Computed values

formula, space group, case, theory, remark, result
beta-silicon nitride, P63/m, "interstitial iridium, total spin moment of 0 μB in the -1 charge state and 1 μB in the -2 charge state", HSE06 hybrid DFT, one charge is never the lowest (negative U); such values missed their lab check, "ΔE_rel at q = -1, initial geometry q = -2 1.50 eV; electron–phonon coupling strength (Huang–Rhys factor) in charge state -1, from the geometry of charge state -2 70; effective vibrational energy ħΩ of the charge -1 state along the -1/-2 configuration coordinate 19 meV; effective vibrational energy ħΩ of the charge -2 state along the -1/-2 configuration coordinate 19 meV; luminescence band width at 0 K for capture of a hole by the defect with charge -2 0.43 eV"
"isolated Co atom on suspended defect-free single-layer 2H-WSe2, strained 6% biaxially in tension", -, saddle-point geometry for through-sheet diffusion, r²SCAN+rVV10, -, "perpendicular distance from the mid-plane of the sheet 1.87 Å; Bader charge of Co 0.29 e; Hirshfeld atomic spin moment, Co 1.23 μ_B; total spin moment M_tot 1 μ_B; nearest-neighbour Co–W distance 2.20 Å; nearest-neighbour Co–Se distance 2.22 Å"
transition state for the gas-phase silylation reaction PtCl2(CO)2 + SiH2Cl2 → Pt(SiHCl2)Cl(CO)2 + HCl, -, "singlet PES, step 1/2", ωB97X-D3(BJ), -, platinum–chlorine distance for the bond that the reaction cleaves 2.43 Å; Mayer bond order of the Pt–Cl bond broken in the reaction 0.67; hydrogen–silicon distance for the bond that the reaction cleaves 1.62 Å; Mayer bond order of the H–Si bond broken in the reaction 0.67; separation of the platinum and silicon atoms between which the reaction forms a bond 2.60 Å; Pt-Si MBO (bond formed on reaction) 0.31
reaction GaCl2(OH2)(g) + e⁻ → GaCl2⁺(g) + H2O(g) + 2e⁻, -, -, PBE0-D3(BJ)//ωB97X-D3(BJ), not checked against measurements, thermodynamic threshold energy at 0 K 8.75 eV
the reactant complex of the gas-phase reaction MoO2Br2 + Si(NH2)(OSiH3)3 → MoO(NHSi(OSiH3)3)(OH)Br2, -, singlet; second reactant: a molecular model of an amino group on oxide; surface modeled: silicon oxynitride, PBE0-D3(BJ)//ωB97X-D3(BJ), not checked against measurements, ΔH_298 with respect to the isolated reactants -76.8 kJ/mol
Ni(acac)2 adsorbed on Ni/Si-terminated NiSi(111) precovered with 1.3 acac per nm², -, "1.54 nm² cell, acac: acetylacetonate", optB88-vdW//rev-vdW-DF2, the same calculation in rev-vdW-DF2 missed its lab check on clean surfaces; it binds differently on the clean surface, adsorption energy difference from the bare surface (positive if weaker) 0.52 eV
α-cristobalite SiO2(101) slab bearing 4.9 single silanols (≡Si-OH) per square nanometer of surface, -, "band of the Hf-O stretch of OH bonded to Hf (one mode per cell) at the reacting site before the step Hf-O-H* + SiH3(NiPr2) → Hf-O-SiH3* + HNiPr2 (earlier: HfCl4 binds at O-H and loses Cl as HCl, then H2O replaces the grafted group's Cl with OH, releasing HCl (three times)), lateral cell size 1.6 nm²", r²SCAN+rVV10, "not checked against measurements; less sure, as it couples to atoms that were held", infrared band strength per cell for out-of-plane polarisation 100 km/mol
"the aqueous cleavage of the Si-Si bond of SiF-Si at a corner of a ten-atom cage cut from silicon and capped with H, as on a (111) face (a cluster model of silicon) by F⁻", -, "3 further explicit waters, etchant at 1 mol/L, an alternative to the lowest path found, associative path", ωB97M-V/C-PCM//B3LYP-D4, this method missed its lab check, Gibbs free energy barrier at 25 °C (largest rise from the reactants or any preceding minimum) 69.5 kJ/mol
Be-doped wurtzite AlN with 12.5% cation substitution and compensating N vacancies on 4.17% of N sites, -, "zero stress, one Al42Be6N46 special quasirandom structure (SQS)", r2SCAN meta-GGA, the same calculation in r2SCAN+rVV10 missed its lab check, ε_xx^∞ (x ⊥ c) 4.17; high-frequency relative permittivity ε_∞ along c 4.36
elementary step CHCHC* + O* → CCHC* + OH* on Ru(0001), -, -, optB88-vdW//rev-vdW-DF2, the same calculation in rev-vdW-DF2 missed its lab check, transition-state energy relative to the separately adsorbed reactants 1.83 eV
aluminum, Fm-3m, "crystal surface cut parallel to the (5 -1 1) plane, miscut from (100), without reconstruction", DFT (PBEsol), not checked against measurements, E_surf 1.15 J/m^2
gas-phase dissociative ionization e⁻ + TiCpCl → TiCl⁺ + Cp + 2 e⁻, -, -, r²SCAN-D4//ωB97X-D3(BJ), not checked against measurements, thermodynamic threshold energy at 0 K 11.62 eV
transition state of the gas-phase silylation Cu(P(CH3)3)Cp + SiH4 → Cu(P(CH3)3)(SiH3) + CpH, -, S = 0 pathway, ωB97X-D3(BJ), -, incipient H–C bond distance 1.49 Å; Mayer bond order of the developing hydrogen–carbon bond 0.38
[Cu(C5HF6O2)(H2O)2](aq), -, "distorted tetrahedral, singlet, ligand bound by 2 carbonyl O; ligand, in any protonation state: hexafluoroacetylacetonate", ωB97M-V/SMD//B3LYP-D4 with no outer waters, -, IAO partial charge of Cu 0.76 e; intrinsic atomic orbital charge on the hexafluoroacetylacetonate ligand -0.87 e; average H2O ligand charge (IAO) 0.06 e; IAO charge on the most positive H 0.432 e
aqueous cleavage of the Si-P bond of SiH2(OH)-PH2 (a cluster model of phosphorus-doped silicon) by F⁻, -, "with 3 extra explicit water molecules and 1 M etchant, via an associative route", LC-ωPBE-D3(BJ)/SMD//B3LYP-D4, this method missed its lab check; the change with temperature is unreliable, decadic logarithm of the Eyring–Polanyi rate per bond in s⁻¹ at 80 °C with etchant at 1 mol dm⁻³ 3.0
WFCl4 → WCl4 + F (gas phase), -, -, r²SCAN-D4//ωB97X-D3(BJ), not checked against measurements, bond dissociation energy (BDE) at 0 K 4.50 eV
a-In–Ga–Zn–O with cation ratio In:Ga:Zn = 5:1:3, -, nearest metal to an H on metal at interstitial H (charge -1), r²SCAN ΔSCF, "not checked against measurements; a learned potential made the glass; without the cell's charged background, about 0.2 eV higher per unit of positive charge; some sites include a lasting rearrangement of the glass; most sites probably have a lower form", "mean core-level binding-energy shift ΔE_B of Zn 2p (3 sites bonded to 3 O and 1 H, zero at the Zn average of the defect-free film) -0.08 eV; mean core-level binding-energy shift ΔE_B of Zn 2p (4 sites bonded to 4 O and 1 H, zero at the Zn average of the defect-free film) -0.15 eV"
gas-phase reaction MoCl4(thf)2 + SiH4 → MoHCl3(thf)2 + SiH3Cl, -, thf: tetrahydrofuran, ωB97M(2)//PBE0-D3(BJ), not checked against measurements, ΔH_rxn at 298 K 45.3 kJ/mol
"Ag/Cu(111) (single adatom, B step, triangular microfacet)", -, -, transition-state theory on r²SCAN+rVV10, "this method missed its lab check on barriers; the prefactor is assumed, and may be tenfold off", Γ_ex per path for step descent at 25 °C 1.4e+07 s⁻¹; Γ_ex per path for step descent at 100 °C 1.4e+08 s⁻¹; Γ_ex per path for step descent at 250 °C 1.9e+09 s⁻¹; Γ_ex per path for step descent at 400 °C 7.9e+09 s⁻¹
SiO2/Si(001) (model 2), -, "regular Si-Si bond with added H and Cl (charge 0; 1.0 Å into the Si from the interface; nearest its centre are Si at 1.2 Å, O at 1.4 Å and O at 1.5 Å) in a stack", PBEsol on HSE06 geometries, atoms' shifts narrowly missed their lab check; one small model of the interface, "initial-state Si 2p binding energy shift due to the defect, for a single atom 4.5 Å from the defect centre -0.11 eV; initial-state O 1s binding energy shift due to the defect, for a single atom 4.5 Å from the defect centre 0.00 eV; initial-state O 1s binding energy shift due to the defect, for a single atom 4.7 Å from the defect centre 0.02 eV; initial-state Si 2p binding energy shift due to the defect, for a single atom 4.7 Å from the defect centre 0.00 eV; defect-induced Si 2p core-level binding energy shift (initial-state approximation, single atom at 5.2 Å from the defect centre, lower-valued of 2 groups there) -0.09 eV; defect-induced ΔE_B(Si 2p) (initial state, one atom 5.2 Å from the defect center, higher of 2 distinct values there) 0.09 eV"
gaseous BMe3(PH3), -, name: trimethyl(phosphine)boron, B2GP-PLYP-D3(BJ)//ωB97X-D3(BJ), not checked against measurements; the ion is at best metastable, "VDE (fragmented anion, loosely held together) 2.13 eV"
In2O3 (amorphous), -, "O atom (neighbours In at 2.03 Å (which has 4 O), In at 2.09 Å (5 O), In at 2.17 Å (5 O); 3.52 Å from the defect) at interstitial H (charge -1; as H on metal; nearest metals In at 1.8 Å, In at 2.0 Å, In at 3.1 Å, In at 3.4 Å and In at 3.4 Å)", r2SCAN meta-GGA, "not checked against measurements; a learned potential made the glass; usually not the lowest form at this charge; includes a lasting rearrangement of the glass; without the cell's charged background, about 0.2 eV higher per unit of positive charge; with the core hole its sign may differ", "O 1s XPS binding energy shift (initial-state approximation) referenced to the mean of all O sites in the defect-free film -0.28 eV; initial-state contribution to the O 1s binding energy shift, referenced to the same atom with no defect present -0.29 eV"
(100)-oriented Si slab with a 2×1 reconstruction and every dimer atom singly terminated by F, -, "recoil ejection of SiF from the surface, recoil: 8.553 eV to whole SiF, direction: outward normal, Si-Si bonds to surface: 3, depth of group's Si below highest atom: 1.51 Å, cell: 1.18 nm², temperature: 0 K, one trajectory", r²SCAN molecular dynamics, -, potential energy gain after 8.97 fs 0.99 eV; potential energy gain after 18.77 fs 2.93 eV; potential energy gain after 30.52 fs 4.58 eV; potential energy gain after 45.05 fs 5.27 eV; potential energy gain after 60.59 fs 5.59 eV; potential energy gain after 80 fs 6.03 eV
gas-phase reaction CoCl → Co + Cl, -, -, PBE0-D3(BJ), -, bond dissociation enthalpy (BDE) at 298 K 353.1 kJ/mol; entropy change of the reaction at 298 K and 1 bar 101 J/(mol K)
S replacing Al at the Σ5 (310) symmetric tilt boundary about [001] in the θ phase CuAl2, -, solute concentration at the boundary of 1 atom/0.91 nm², DFT (PBEsol), not checked against measurements, "Δ(2γ_int) per solute atom in the Rice-Wang model, solute in the as-cleaved position (negative = embrittling) -0.40 eV"
interstitial O in a-InGaZnO4 cooled at a rate of 3 K ps⁻¹, -, "electron chemical potential at the CBM, ½O2 as the reservoir", HSE06 (relaxed in HSE06), "a learned potential made the glass; not checked against measurements, and a related check on crystals missed", "standard deviation of the formation energy over sites, charge state 0 0.21 eV; standard deviation of the formation energy over sites, charge state -1 0.17 eV; standard deviation of the formation energy over sites, charge state -2 0.28 eV"
the gas-phase dissociation Si(vinyl)Cl2 → SiCl2 + C2H3, -, -, r²SCAN-D4//ωB97X-D3(BJ), not checked against measurements, bond dissociation energy (BDE) at 0 K 2.47 eV
addition reaction MoOCl4 + N2H4 → Mo(NH2NH)(OH)Cl4 in the gas phase, -, -, r²SCAN-D4//ωB97X-D3(BJ), not checked against measurements, Δ_rH(298 K) -32.8 kJ/mol
one Ti atom on free-standing monolayer 1H-MoS2 with O in place of both S atoms of one column, -, -, HSE06+rVV10 on r²SCAN+rVV10 geometries, the same calculation in r2SCAN+rVV10 missed its lab check; a lower state that displaces an atom of the sheet isn't counted, "binding energy at the global-minimum site with respect to the free atom, positive if bound 3.29 eV; energy at the most stable site relative to an adatom on the pristine sheet -1.06 eV"
the aqueous equilibrium [Cd(H2O)7]²⁺ + C6H4N3⁻ ⇌ [Cd(C6H4N3)(H2O)5]⁺ + 2 H2O, -, "ligand, in any protonation state: benzotriazole", ωB97M-V/SMD//B3LYP-D4 with no outer waters, this method missed its lab check; the method's mean absolute error on like measurements is 8.1 log units, lg K for complex formation at 25 °C 7.9; standard reaction free energy ΔG° at 25 °C -45.4 kJ/mol
gaseous AlHI, -, name: hydridoiodoaluminium, PBE0-D3(BJ)//ωB97X-D3(BJ), -, adiabatic IE 7.23 eV
amorphous indium-gallium oxide (1:1 In:Ga), -, "O atom (bonded to 2 In and 1 Ga; to 3 In and 1 Ga without the defect; 1.46 Å from the defect) at interstitial H (charge +1; as a hydroxyl; nearest metals Ga at 2.4 Å, In at 2.7 Å, Ga at 2.8 Å, In at 2.9 Å and In at 3.1 Å)", r2SCAN meta-GGA, "not checked against measurements; a learned potential made the glass; includes a lasting rearrangement of the glass; without the cell's charged background, about 0.2 eV higher per unit of positive charge; with the core hole its sign may differ", "O 1s XPS binding energy shift (initial-state approximation) referenced to the mean of all O sites in the defect-free film -0.13 eV; initial-state contribution to the O 1s binding energy shift, referenced to the same atom with no defect present 0.03 eV"